DFT results

gas-phase dissociative ionization e⁻ + AlF3(OMe2) → AlF2(OMe2)⁺ + F + 2 e⁻; B2GP-PLYP-D3(BJ)//ωB97X-D3(BJ) (remark: not checked against measurements); thermochemical threshold Eth(0 K) 13.06 eV
the gas-phase dissociative electron attachment e⁻ + CI2 → CI + I⁻; PBE0-D3(BJ)//ωB97X-D3(BJ) (remark: not checked against measurements); thermochemical threshold Eth(0 K) -0.81 eV
gas-phase ion-pair formation e⁻ + Al(tBu)3 → Al(tBu)2⁻ + tBu⁺ + e⁻; ωB97M-V//ωB97X-D3(BJ) (remark: not checked against measurements); thermochemical threshold Eth(0 K) 8.38 eV
the gas-phase dissociative ionization e⁻ + CoHCl2 → CoHCl⁺ (rearranged) + Cl + 2 e⁻; CCSD(T)//ωB97X-D3(BJ) (remark: not checked against measurements; spin-contaminated); thermochemical threshold Eth(0 K) 11.51 eV
dissociative electron attachment to gas-phase VOF yielding F⁻ and VO; ωB97M-V//ωB97X-D3(BJ) (remark: not checked against measurements); thermochemical threshold Eth(0 K) 2.45 eV
gas-phase reaction e + TaHCl3 → TaHCl2 + Cl⁺ + 2e; B2GP-PLYP-D3(BJ)//ωB97X-D3(BJ) (remark: not checked against measurements); thermochemical threshold Eth(0 K) 17.53 eV
gas-phase dissociative ionization e⁻ + GeMe2(tBu) → GeMe(tBu)⁺ + CH3 + 2 e⁻; r2SCAN-D4//ωB97X-D3(BJ) (remark: not checked against measurements); thermochemical threshold Eth(0 K) 9.34 eV
the gas-phase dissociative ionization e⁻ + SbClBr → SbBr⁺ + Cl + 2 e⁻; PBE0-D3(BJ)//ωB97X-D3(BJ) (remark: not checked against measurements); thermochemical threshold Eth(0 K) 11.47 eV
the gas-phase dissociative ionization e⁻ + InF(NH2)2 → InF(NH2)⁺ + NH2 + 2 e⁻; B2GP-PLYP-D3(BJ)//ωB97X-D3(BJ) (remark: not checked against measurements); thermochemical threshold Eth(0 K) 10.71 eV
F⁻ formation from gaseous SnF2(NH2) by electron-induced ion-pair dissociation, leaving SnF(NH2)⁺; CCSD(T)//ωB97X-D3(BJ) (remark: not checked against measurements); thermochemical threshold Eth(0 K) 8.68 eV
gas-phase dissociative electron attachment e⁻ + SnMe2(OMe) → SnMe2⁻ + OCH3; PBE0-D3(BJ)//ωB97X-D3(BJ) (remark: not checked against measurements); thermochemical threshold Eth(0 K) 1.38 eV
SnClI2⁺ + Cl + 2e⁻ channel in electron ionization of gaseous SnCl2I2; CCSD(T)//ωB97X-D3(BJ) (remark: not checked against measurements); thermochemical threshold Eth(0 K) 11.37 eV
gas-phase dissociative ionization e⁻ + SbH2Me → SbHMe + H⁺ + 2 e⁻; PBE0-D3(BJ)//ωB97X-D3(BJ) (remark: not checked against measurements); thermochemical threshold Eth(0 K) 16.35 eV
gas-phase reaction e + Ir(SiH3)(CO)3 → SiH3⁺ + Ir(CO)3 + 2e; CCSD(T)//ωB97X-D3(BJ) (remark: not checked against measurements); thermochemical threshold Eth(0 K) 11.29 eV
Cl⁻ formation from gaseous TiCl2Br2 by electron-induced ion-pair dissociation, leaving TiClBr2⁺; PBE0-D3(BJ)//ωB97X-D3(BJ) (remark: not checked against measurements); thermochemical threshold Eth(0 K) 9.05 eV
gas-phase dissociative ionization e⁻ + AlCl2(NHMe) → AlCl(NHMe)⁺ + Cl + 2 e⁻; CCSD(T)//ωB97X-D3(BJ) (remark: not checked against measurements); thermochemical threshold Eth(0 K) 12.29 eV
the gas-phase dissociative electron attachment e⁻ + InF3(PMe3) → InF2(PMe3) + F⁻; B2GP-PLYP-D3(BJ)//ωB97X-D3(BJ) (remark: not checked against measurements); thermochemical threshold Eth(0 K) 1.48 eV
gas-phase dissociative electron attachment e⁻ + GeH2(NMe2)2 → GeH2(NMe2)⁻ + NMe2; ωB97M-V//ωB97X-D3(BJ) (remark: not checked against measurements); thermochemical threshold Eth(0 K) 1.41 eV
gas-phase reaction e + La(SiH3)Cl2 → SiH3⁺ + LaCl2 + 2e; CCSD(T)//ωB97X-D3(BJ) (remark: not checked against measurements); thermochemical threshold Eth(0 K) 10.46 eV
gas-phase DEA channel NbCl5(PH3) + e⁻ → NbCl5⁻ + PH3; r2SCAN-D4//ωB97X-D3(BJ) (remark: not checked against measurements); thermochemical threshold Eth(0 K) -2.43 eV
dissociative electron attachment to gas-phase Si(CF3)F2 yielding F⁻ and Si(CF3)F; CCSD(T)//ωB97X-D3(BJ) (remark: not checked against measurements); thermochemical threshold Eth(0 K) 1.64 eV
Cl-loss channel forming TiCl3(AsH3)⁻ in DEA to gaseous TiCl4(AsH3); r2SCAN-D4//ωB97X-D3(BJ) (remark: not checked against measurements); thermochemical threshold Eth(0 K) 1.88 eV
the gas-phase ion-pair formation e⁻ + PtO2 → PtO⁺ + O⁻ + e⁻; B2GP-PLYP-D3(BJ)//ωB97X-D3(BJ) (remark: not checked against measurements); thermochemical threshold Eth(0 K) 14.12 eV
gas-phase dissociative ionization e⁻ + HfF4(thf) → HfF4 + THF⁺ + 2 e⁻, thf: tetrahydrofuran; B2GP-PLYP-D3(BJ)//ωB97X-D3(BJ) (remark: not checked against measurements); thermochemical threshold Eth(0 K) 10.45 eV